RuOF3 [Cc] / a study of an altermagnet's splitting in HSE06 (with r2SCAN's k-mesh correction) (remark: from a coarse k-mesh) / mean altermagnetic splitting in HSE06: 0.074 eV